Calculated properties

r2SCAN predicts that Cd3ZnS3Te in P3m1 (-1.5% biaxial strain in the (0001) plane) has a cell volume per atom of 25.6 A^3/atom. MACE-MPA-0 (machine-learned potential) gives CaMnRhP2 in I-4m2, #119 an elastic modulus C44 of 58.25 GPa, a Hill-averaged Poisson ratio of 0.215, a polycrystalline P-wave velocity of 5.517 km/s, an isotropic aggregate VS of 3.325 km/s and a Debye temperature from elastic constants of 437.8 K. PBEsol predicts that Ti2ZrNi4Sb4 in I-42m, #121 (+4.5% shear deformation between [100] and [001]) has a lowest zone-center optical phonon frequency (negative if imaginary) of 101.9 cm⁻¹. r2SCAN-L gives CrN (chromium mononitride) in P-62m, #189 a DOS within ~0.2 eV of EF of 0.540 states/eV per atom, a spin polarization around the Fermi energy of 66.59 % and a maximum spin magnetic moment on a single atom of 1.322 Bohr magnetons. As measured, CrN (phase not stated) has an ordered moment of 2.36 μB (for Cr, 4.2 K, low-temperature distorted phase, neutron diffraction). PET-OMat-S (machine-learned potential) gives MoNi5 in P-62m, #189 (remark: without LO-TO splitting) a highest optical phonon frequency at Γ of 287 cm⁻¹. PET-OMat-S (machine-learned potential) predicts that AgAlGeSe4 in I-4, #82 has a Hill-averaged shear modulus GH of 15.61 GPa, a Young's modulus E in the Hill approximation of 39.74 GPa, an elastic modulus C11 of 42.49 GPa, an elastic modulus C12 of 17.80 GPa, an elastic modulus C13 of 25.19 GPa and an elastic modulus C33 of 42.71 GPa. PBEsol gives TiMoVCrC2 in P4mm a lowest zone-center optical phonon frequency (negative if imaginary) of 161.8 cm⁻¹. SevenNet-0 (machine-learned potential) gives ZrCu2Ga in Fm-3m (-1.5% uniaxial strain along [111]) (remark: without LO-TO splitting) a highest optical phonon frequency at Γ of 177 cm⁻¹. PBEsol predicts that SrBi2ZrO6 in R-3, #148 (keeping the CaBi2ZrO6 lattice) has a lowest zone-center optical phonon frequency (negative if imaginary) of 96.04 cm⁻¹, an average ε∞ of 5.488, a n∞ (orientational average) of 2.343 and a ne − no of -0.025. TPSSh gives ZrTiSnS6 in P3m1, #156 (under uniaxial strain of +2% in the [11-20] direction) a computed electronic band gap of 1.06 eV. DD-r2SCANH gives BaSiP2O8 in C2/m, #12 (P = 3 GPa) a computed electronic band gap of 9.70 eV. HSE06 gives Ta4GeSn3 in Cm, #8 a DOS within ~0.2 eV of EF of 0.536 states/eV per atom. vdW-DF-cx gives SrMnSnSb in Cmcm, #63 a magnetic moment per atom of 0.98 μB per atom. PBEsol+DMFT predicts that Ti4C in Pm-3m has a highest long-lived on-site d-electron moment in the paramagnetic (PM) phase of 0.660 Bohr magnetons, a largest instantaneous d-shell moment m_inst of 1.770 Bohr magnetons and a quasiparticle mass enhancement of 1.420. LDA predicts that LaTi3 in Cmmm, #65 has a DOS within ~0.2 eV of EF of 1.391 states/eV per atom. PET-OMat-S (machine-learned potential) gives HgZn3SeS3 in Pmm2 a Debye temperature from elastic constants of 268.1 K. PBEsol gives Sr2NiCuP2 in P-6m2, #187 a DOS within ~0.2 eV of EF of 0.386 states/eV per atom, a Hill-averaged shear modulus GH of 48.01 GPa, a Young's modulus E in the Hill approximation of 120.2 GPa, an elastic modulus C11 of 168.1 GPa, an elastic modulus C12 of 62.89 GPa and an elastic modulus C13 of 40.32 GPa. optB86b-vdW predicts that BaAg2PtSi in I4mm, #107 has a DOS within ~0.2 eV of EF of 0.540 states/eV per atom. LDA gives NbB2 (niobium diboride) in I41/amd, #141 a DOS within ~0.2 eV of EF of 0.335 states/eV per atom. HSE06 predicts that Sr2IrPtN2 in Pmmm, #47 has a computed electronic band gap of 0.00 eV. HSE06+D3(BJ) gives WRe2S5Te in P3m1, #156 (keeping the WTa2S5Te lattice) a computed electronic band gap of 0.00 eV. HSE03+SOC predicts that SrCaZr2O6 in Imm2, #44 (keeping the SrCaTi2O6 lattice) has a computed direct band gap of 5.383 eV. PBEsol predicts that PbBeSnTe3 in Imm2, #44 (remark: without LO-TO splitting) has a highest optical phonon frequency at Γ of 265 cm⁻¹. r2SCAN gives TiNb5 in Cmmm a DOS within ~0.2 eV of EF of 1.461 states/eV per atom. r2SCAN gives Cs2PbF6 in P-3m1, #164 (P = 1.5 GPa) a lowest zone-center optical phonon frequency (negative if imaginary) of 68.00 cm⁻¹, an average ε∞ of 2.423, a n∞ (orientational average) of 1.556 and a ne − no of -0.025. HSE06 predicts that BaPtZnIn in R3m, #160 has a lowest zone-center optical phonon frequency (negative if imaginary) of 58.72 cm⁻¹. GW (G0W0@HSE06) gives In2BiSbS6 in Pmn21 (+0.75% biaxial strain in the (100) plane) a computed electronic band gap of 2.58 eV. r2SCAN predicts that MgZnO2 in P-4m2, #115 (P = 20 GPa) has a D_calc of 5.156 g/cm3, an average nearest-neighbor distance of 1.919 angstrom, a shortest O–neighbor distance in the first coordination shell of 1.915 angstrom, a longest O–neighbour distance in the first coordination sphere of 1.930 angstrom and a volumetric change of -17.04 %. MACE-MPA-0 (machine-learned potential) predicts that Ti4IrRh in P4/mmm (remark: without LO-TO splitting) has a highest optical phonon frequency at Γ of 355 cm⁻¹. HSE06 predicts that Ru2CuZn in P4mm, #99 (remark: without LO-TO splitting) has a highest optical phonon frequency at Γ of 292 cm⁻¹. rev-vdW-DF2 gives W3Se4Te2 in P-3m1 (on the lattice of Zr3Se4Te2) a computed electronic band gap of 0.00 eV. r2SCAN+rVV10 gives ScZrRuCo in F-43m, #216 (keeping the ScZrRuIr lattice) a magnetic moment per atom of 0.13 μB per atom.